{"formula": "low-density a-InGaZnO4 (ρ = 5.53 g/cm³)", "case": "O atom (neighbours Ga at 1.81 Å (which has 3 O), In at 2.16 Å (5 O), In at 2.18 Å (6 O); 3.17 Å from the defect) at an O vacancy (charge +1; the missing O was bonded to 3 In and 1 Ga; nearest metals In at 1.8 Å, Ga at 2.0 Å, In at 2.5 Å, In at 2.6 Å and Zn at 3.2 Å)", "xc": "HSE06 on r2SCAN geometries", "remark": "not checked against measurements; a learned potential made the glass; this form is never the stable one in HSE06", "oxygen-17 isotropic hyperfine coupling (HFC) [MHz]": -30.2, "¹⁷O HFC tensor principal value of least magnitude [MHz]": -19.0, "principal ¹⁷O hyperfine coupling constant of intermediate magnitude [MHz]": -19.2, "¹⁷O hyperfine coupling A_zz (largest-magnitude principal value) [MHz]": -52.4}
{"formula": "amorphous indium zinc oxide with an atomic In:Zn ratio of 1:1", "case": "O atom (neighbours In at 2.05 Å (which has 4 O), Zn at 2.10 Å (4 O), Zn at 2.11 Å (4 O), In at 2.19 Å (5 O); 2.87 Å from the defect) at an O vacancy (charge +1; the missing O was bonded to 4 In; nearest metals In at 2.1 Å, In at 2.3 Å, In at 2.4 Å, In at 2.4 Å and Zn at 3.3 Å)", "xc": "DFT-r2SCAN", "remark": "not checked against measurements; a learned potential made the glass; it may ionize in a larger cell; this form is never the stable one in HSE06", "oxygen-17 isotropic hyperfine coupling (HFC) [MHz]": -35.0, "¹⁷O HFC tensor principal value of least magnitude [MHz]": -29.0, "principal ¹⁷O hyperfine coupling constant of intermediate magnitude [MHz]": -29.3, "¹⁷O hyperfine coupling A_zz (largest-magnitude principal value) [MHz]": -46.7}
{"formula": "amorphous gallium zinc oxide with an atomic Ga:Zn ratio of 1:1", "case": "O atom (neighbours Ga at 1.86 Å (which has 4 O), Ga at 1.88 Å (4 O), Ga at 1.92 Å (3 O); 3.09 Å from the defect) at an O vacancy (charge +1; the missing O was bonded to 2 Ga and 1 Zn; nearest metals Ga at 1.8 Å, Zn at 2.2 Å, Ga at 2.9 Å, Zn at 2.9 Å and Ga at 3.2 Å)", "xc": "DFT-r2SCAN", "remark": "not checked against measurements; a learned potential made the glass; this form is never the stable one in HSE06", "oxygen-17 isotropic hyperfine coupling (HFC) [MHz]": -51.1, "¹⁷O HFC tensor principal value of least magnitude [MHz]": -43.6, "principal ¹⁷O hyperfine coupling constant of intermediate magnitude [MHz]": -43.9, "¹⁷O hyperfine coupling A_zz (largest-magnitude principal value) [MHz]": -65.7}
{"formula": "amorphous gallium zinc oxide with an atomic Ga:Zn ratio of 5:1", "case": "O atom (neighbours Ga at 1.89 Å (which has 5 O), Ga at 1.89 Å (4 O), Ga at 1.92 Å (3 O); 2.62 Å from the defect) at an O vacancy holding one H (charge 0; as H on metal; the missing O was bonded to 3 Ga; nearest metals Ga at 1.3 Å, Ga at 1.7 Å, Ga at 2.8 Å, Ga at 3.3 Å and Ga at 3.5 Å)", "xc": "HSE06 on r2SCAN geometries", "remark": "not checked against measurements; a learned potential made the glass; this form is never the stable one in HSE06", "oxygen-17 isotropic hyperfine coupling (HFC) [MHz]": -44.9, "¹⁷O HFC tensor principal value of least magnitude [MHz]": -35.5, "principal ¹⁷O hyperfine coupling constant of intermediate magnitude [MHz]": -35.8, "¹⁷O hyperfine coupling A_zz (largest-magnitude principal value) [MHz]": -63.3}
{"formula": "amorphous Ga2O3", "case": "O atom (neighbours Ga at 1.87 Å (which has 5 O), Ga at 1.89 Å (5 O), Ga at 1.93 Å (3 O); 2.9 Å from the defect) at an O vacancy (charge +1; the missing O was bonded to 3 Ga; nearest metals Ga at 1.6 Å, Ga at 2.8 Å, Ga at 2.9 Å, Ga at 3.2 Å and Ga at 3.3 Å)", "xc": "DFT-r2SCAN", "remark": "not checked against measurements; a learned potential made the glass; this form is never the stable one in HSE06", "oxygen-17 isotropic hyperfine coupling (HFC) [MHz]": -38.7, "¹⁷O HFC tensor principal value of least magnitude [MHz]": -27.9, "principal ¹⁷O hyperfine coupling constant of intermediate magnitude [MHz]": -28.2, "¹⁷O hyperfine coupling A_zz (largest-magnitude principal value) [MHz]": -60.1}
{"formula": "amorphous InGaZnO_x (In/Ga/Zn molar ratio 1/3/6)", "case": "O atom (neighbours Ga at 1.89 Å (which has 3 O), Zn at 1.95 Å (4 O), Zn at 1.98 Å (3 O), Zn at 2.24 Å (5 O); 2.9 Å from the defect) at an O vacancy (charge +1; the missing O was bonded to 2 Ga and 2 Zn; nearest metals Ga at 1.8 Å, Zn at 2.2 Å, Zn at 2.4 Å, Ga at 3.0 Å and Zn at 3.1 Å)", "xc": "HSE06 on r2SCAN geometries", "remark": "not checked against measurements; a learned potential made the glass; it may ionize in a larger cell; this form is never the stable one in HSE06", "oxygen-17 isotropic hyperfine coupling (HFC) [MHz]": -89.0, "¹⁷O HFC tensor principal value of least magnitude [MHz]": -75.0, "principal ¹⁷O hyperfine coupling constant of intermediate magnitude [MHz]": -76.0, "¹⁷O hyperfine coupling A_zz (largest-magnitude principal value) [MHz]": -116}
{"formula": "amorphous InGaZnO_x (In/Ga/Zn molar ratio 1/1/4)", "case": "O atom (neighbours Ga at 1.85 Å (which has 3 O), Ga at 1.86 Å (4 O), Zn at 2.01 Å (4 O); 3.22 Å from the defect) at an O vacancy holding one H (charge 0; as H on metal; the missing O was bonded to 1 Ga and 2 Zn; nearest metals Ga at 1.8 Å, Zn at 1.9 Å, Zn at 2.1 Å, Zn at 3.2 Å and Zn at 3.2 Å)", "xc": "HSE06 on r2SCAN geometries", "remark": "not checked against measurements; a learned potential made the glass; this form is never the stable one in HSE06", "oxygen-17 isotropic hyperfine coupling (HFC) [MHz]": -45.1, "¹⁷O HFC tensor principal value of least magnitude [MHz]": -30.5, "principal ¹⁷O hyperfine coupling constant of intermediate magnitude [MHz]": -30.8, "¹⁷O hyperfine coupling A_zz (largest-magnitude principal value) [MHz]": -73.9}
{"formula": "amorphous gallium zinc oxide with an atomic Ga:Zn ratio of 1:2", "case": "O atom (neighbours Ga at 1.85 Å (which has 4 O), Ga at 1.89 Å (5 O), Zn at 1.97 Å (4 O); H at 2.25 Å; 2.25 Å from the defect) at interstitial H (charge 0; as H on metal; nearest metals Zn at 1.8 Å, Zn at 2.3 Å, Zn at 2.4 Å, Ga at 2.7 Å and Ga at 2.8 Å)", "xc": "HSE06 on r2SCAN geometries", "remark": "a learned potential made the glass; the structure isn't a minimum in HSE06; this form is never the stable one in HSE06", "oxygen-17 isotropic hyperfine coupling (HFC) [MHz]": -31.1, "¹⁷O HFC tensor principal value of least magnitude [MHz]": -16.6, "principal ¹⁷O hyperfine coupling constant of intermediate magnitude [MHz]": -16.9, "¹⁷O hyperfine coupling A_zz (largest-magnitude principal value) [MHz]": -59.8}
{"formula": "amorphous indium gallium oxide with an atomic In:Ga ratio of 1:1", "case": "O atom (neighbours Ga at 1.87 Å (which has 3 O), Ga at 1.94 Å (4 O), In at 2.04 Å (4 O); 2.58 Å from the defect) at an O vacancy (charge +1; the missing O was bonded to 1 In and 2 Ga; nearest metals Ga at 1.8 Å, Ga at 1.9 Å, In at 2.3 Å, In at 3.5 Å and Ga at 3.6 Å)", "xc": "DFT-r2SCAN", "remark": "not checked against measurements; a learned potential made the glass; this form is never the stable one in HSE06", "oxygen-17 isotropic hyperfine coupling (HFC) [MHz]": -56.2, "¹⁷O HFC tensor principal value of least magnitude [MHz]": -44.4, "principal ¹⁷O hyperfine coupling constant of intermediate magnitude [MHz]": -44.7, "¹⁷O hyperfine coupling A_zz (largest-magnitude principal value) [MHz]": -79.6}
{"formula": "amorphous In-Ga-Zn oxide (In:Ga:Zn = 1:2:1)", "case": "O atom (neighbours Ga at 1.94 Å (which has 5 O), Ga at 1.97 Å (4 O), Zn at 2.09 Å (3 O), In at 2.20 Å (5 O); 2.48 Å from the defect) at an O vacancy (charge +1; the missing O was bonded to 1 Ga and 3 Zn; nearest metals Zn at 1.8 Å, Zn at 1.8 Å, Zn at 2.1 Å, Ga at 2.7 Å and In at 3.5 Å)", "xc": "DFT-r2SCAN", "remark": "not checked against measurements; a learned potential made the glass; it may ionize in a larger cell; this form is never the stable one in HSE06", "oxygen-17 isotropic hyperfine coupling (HFC) [MHz]": -42.0, "¹⁷O HFC tensor principal value of least magnitude [MHz]": -36.7, "principal ¹⁷O hyperfine coupling constant of intermediate magnitude [MHz]": -36.9, "¹⁷O hyperfine coupling A_zz (largest-magnitude principal value) [MHz]": -52.5}
{"formula": "amorphous indium gallium oxide with an atomic In:Ga ratio of 2:1", "case": "O atom (neighbours In at 2.09 Å (which has 3 O), In at 2.12 Å (6 O), In at 2.14 Å (5 O); 2.69 Å from the defect) at an O vacancy (charge +1; the missing O was bonded to 3 In; nearest metals In at 1.9 Å, In at 2.1 Å, In at 2.3 Å, In at 3.4 Å and In at 3.4 Å)", "xc": "HSE06 on r2SCAN geometries", "remark": "not checked against measurements; a learned potential made the glass; this form is never the stable one in HSE06", "oxygen-17 isotropic hyperfine coupling (HFC) [MHz]": -55.9, "¹⁷O HFC tensor principal value of least magnitude [MHz]": -46.8, "principal ¹⁷O hyperfine coupling constant of intermediate magnitude [MHz]": -47.2, "¹⁷O hyperfine coupling A_zz (largest-magnitude principal value) [MHz]": -73.6}
{"formula": "amorphous gallium zinc oxide with an atomic Ga:Zn ratio of 1:5", "case": "O atom (neighbours Ga at 1.85 Å (which has 4 O), Zn at 1.90 Å (4 O), Zn at 1.92 Å (3 O); 2.45 Å from the defect) at interstitial H (charge 0; as H on metal; nearest metals Zn at 1.6 Å, Zn at 1.7 Å, Zn at 2.6 Å, Zn at 2.7 Å and Ga at 3.3 Å)", "xc": "DFT-r2SCAN", "remark": "a learned potential made the glass; the structure isn't a minimum in HSE06; this form is never the stable one in HSE06", "oxygen-17 isotropic hyperfine coupling (HFC) [MHz]": -10.9, "¹⁷O HFC tensor principal value of least magnitude [MHz]": 2.2, "principal ¹⁷O hyperfine coupling constant of intermediate magnitude [MHz]": 2.3, "¹⁷O hyperfine coupling A_zz (largest-magnitude principal value) [MHz]": -37.2}
{"formula": "amorphous In-Ga oxide (In:Ga = 1:5)", "case": "O atom (neighbours Ga at 1.83 Å (which has 4 O), Ga at 1.86 Å (3 O), In at 2.15 Å (6 O); 2.68 Å from the defect) at an O vacancy (charge +1; the missing O was bonded to 3 Ga; nearest metals Ga at 1.8 Å, Ga at 2.2 Å, Ga at 2.2 Å, Ga at 2.7 Å and Ga at 3.4 Å)", "xc": "LAK on r2SCAN geometries", "remark": "not checked against measurements; a learned potential made the glass; this form is never the stable one in HSE06", "oxygen-17 isotropic hyperfine coupling (HFC) [MHz]": -74.5, "¹⁷O HFC tensor principal value of least magnitude [MHz]": -63.5, "principal ¹⁷O hyperfine coupling constant of intermediate magnitude [MHz]": -64.1, "¹⁷O hyperfine coupling A_zz (largest-magnitude principal value) [MHz]": -96.0}
{"formula": "amorphous InGaZnO_x (In/Ga/Zn molar ratio 1/1/2)", "case": "O atom (neighbours Ga at 1.89 Å (which has 4 O), Zn at 2.01 Å (5 O), Zn at 2.12 Å (5 O), In at 2.27 Å (6 O); 2.49 Å from the defect) at interstitial H (charge 0; as H on metal; nearest metals Zn at 1.7 Å, Zn at 2.3 Å, In at 2.7 Å, Ga at 2.7 Å and Zn at 3.0 Å)", "xc": "LAK on r2SCAN geometries", "remark": "a learned potential made the glass; this form is never the stable one in HSE06", "oxygen-17 isotropic hyperfine coupling (HFC) [MHz]": -32.5, "¹⁷O HFC tensor principal value of least magnitude [MHz]": -19.2, "principal ¹⁷O hyperfine coupling constant of intermediate magnitude [MHz]": -19.4, "¹⁷O hyperfine coupling A_zz (largest-magnitude principal value) [MHz]": -58.8}
{"formula": "amorphous In-Ga-Zn oxide (In:Ga:Zn = 1:3:2)", "case": "O atom (neighbours Ga at 1.85 Å (which has 3 O), Zn at 1.91 Å (5 O), Ga at 2.15 Å (5 O), In at 2.28 Å (6 O); 3.18 Å from the defect) at an O vacancy holding one H (charge 0; as H on metal; the missing O was bonded to 2 Ga and 1 Zn; nearest metals Ga at 1.8 Å, Ga at 1.9 Å, Zn at 2.6 Å, Ga at 3.5 Å and Zn at 3.6 Å)", "xc": "DFT-r2SCAN", "remark": "not checked against measurements; a learned potential made the glass; this form is never the stable one in HSE06", "oxygen-17 isotropic hyperfine coupling (HFC) [MHz]": -48.2, "¹⁷O HFC tensor principal value of least magnitude [MHz]": -38.1, "principal ¹⁷O hyperfine coupling constant of intermediate magnitude [MHz]": -38.3, "¹⁷O hyperfine coupling A_zz (largest-magnitude principal value) [MHz]": -68.3}
{"formula": "amorphous InGaZnO_x (In/Ga/Zn molar ratio 1/4/1)", "case": "O atom (neighbours Ga at 1.90 Å (which has 4 O), In at 2.15 Å (5 O), In at 2.15 Å (4 O), Zn at 2.21 Å (5 O); 2.62 Å from the defect) at an O vacancy (charge +1; the missing O was bonded to 1 In and 2 Ga; nearest metals In at 1.4 Å, Ga at 1.8 Å, Ga at 3.2 Å, Ga at 3.3 Å and Ga at 3.4 Å)", "xc": "DFT-r2SCAN", "remark": "not checked against measurements; a learned potential made the glass; this form is never the stable one in HSE06", "oxygen-17 isotropic hyperfine coupling (HFC) [MHz]": -39.7, "¹⁷O HFC tensor principal value of least magnitude [MHz]": -28.3, "principal ¹⁷O hyperfine coupling constant of intermediate magnitude [MHz]": -28.3, "¹⁷O hyperfine coupling A_zz (largest-magnitude principal value) [MHz]": -62.4}
{"formula": "amorphous indium zinc oxide with an atomic In:Zn ratio of 1:3", "case": "O atom (neighbours Zn at 1.88 Å (which has 4 O), Zn at 2.04 Å (4 O), In at 2.24 Å (6 O), In at 2.25 Å (5 O); 2.37 Å from the defect) at interstitial H (charge 0; as H on metal; nearest metals Zn at 1.8 Å, Zn at 2.0 Å, In at 2.3 Å, In at 3.0 Å and Zn at 3.1 Å)", "xc": "DFT-r2SCAN", "remark": "a learned potential made the glass; the structure isn't a minimum in HSE06; this form is never the stable one in HSE06", "oxygen-17 isotropic hyperfine coupling (HFC) [MHz]": -34.3, "¹⁷O HFC tensor principal value of least magnitude [MHz]": -20.7, "principal ¹⁷O hyperfine coupling constant of intermediate magnitude [MHz]": -20.9, "¹⁷O hyperfine coupling A_zz (largest-magnitude principal value) [MHz]": -61.3}